[r²SCAN+D3(BJ)] ZrTi2Se6 (C2/m), sheet, 2 layers: electron affinity = 5.47 eV
[HISS] K2OsO2Cl4(101) (#139), 5.4 Å thick: electron affinity = 3.74 eV
[r²SCAN+rVV10] ScTaCo2Bi2 (Pmn21), (100) surface, 4.3 Å film: electron affinity = 3.86 eV
[r2SCAN] Cd3HgZnS5(11-20) (#160), 4.1 Å thick: electron affinity = 3.84 eV
[mBEEF] InAlPSb(11-20) (#156), 10.6 Å thick: electron affinity = 4.01 eV
[PBEsol] LiPoO2Br(010) (#11), 8.2 Å thick: electron affinity = 3.61 eV
[HSE06] KInSe(001) (#63), 13.0 Å thick: electron affinity = 2.77 eV
[LDA] RbBeF3(001) (#19), 6.3 Å thick: electron affinity = 1.13 eV
[HSE06] Si2Se, neutral antisite silicon on the selenium sublattice in a sheet, 24-atom simulation cell: electron affinity = 4.50 eV
[r²SCAN+D3(BJ)] Sb4SSeTe4 (Cm), sheet, 2 layers (remark: doubtful): electron affinity = 4.04 eV
[HSE03] MgPb2S2Se (P3m1), (11-20) surface, 8.1 Å film: electron affinity = 3.02 eV
[PBEsol] MgCd2ZnS4 (R3m), (11-20) surface, 6.0 Å film: electron affinity = 3.81 eV
[LDA] Cd2HgTe3, (010)-cut slab, thickness ≈ 14 Å, indexed as {110} in the underlying cubic cell: electron affinity = 4.49 eV
[r²SCAN+D3(BJ)] HfS2 (#166), two-dimensional (2D) nanosheet, 3 ML: electron affinity = 5.23 eV
[PBEsol] Y2HfO5(001) (#63), 16.1 Å thick: electron affinity = 1.22 eV
[TASK] MgHgSe2(110) (#122), 10.6 Å thick: electron affinity = 3.65 eV
[HSE06] CdIn2GeAs4(100) (#121), 6.0 Å thick: electron affinity = 4.19 eV
[PBEsol] Ga2Al3P5(100) (#5), 8.6 Å thick: electron affinity = 4.68 eV
[LDA] In2AlAs2Sb(010) (#8), 10.8 Å thick: electron affinity = 4.16 eV
[HSEsol] CdGePAs(010) (#9), 12.4 Å thick: electron affinity = 4.24 eV
[vdW-DF-C09] CsRbCaCl4(100) (#107), 8.0 Å thick: electron affinity = 0.95 eV
[rVV10] orange HgI2 (#141), two-dimensional (2D) nanosheet, 1-layer slab: electron affinity = 4.72 eV
[LDA] BiAlO3(001) (#54), 19.6 Å thick: electron affinity = 3.96 eV
[vdW-DF2] Rb2NiCl5(100) (#107), 7.0 Å thick: electron affinity = 5.90 eV
[HSE06] KCN(010) (#9), 10.9 Å thick: electron affinity = 0.53 eV
[r2SCAN] SrGeF6(11-20) (#166), 10.7 Å thick: electron affinity = 3.07 eV
[HISS] FrYO2(11-20) (#194), 5.3 Å thick: electron affinity = 1.00 eV
[PBEsol] Mg3BN3 (P4/mmm), (110) surface, 6.5 Å film: electron affinity = 3.33 eV
[N12-SX] AlSiO3, (10-10) film, about 8 Å thick (on the ordered crystal's own axes), with S for the outermost O: electron affinity = 2.12 eV
[r²SCAN+SOC] NaBaAgSnSe4(100) (#82), 11.1 Å thick: electron affinity = 4.00 eV
[TM] BiPO4(100) (#63), 3.5 Å thick: electron affinity = 3.90 eV
[HSE06] Mg2Cd2ZnS5 (Cm), (010) surface, 8.0 Å film: electron affinity = 3.41 eV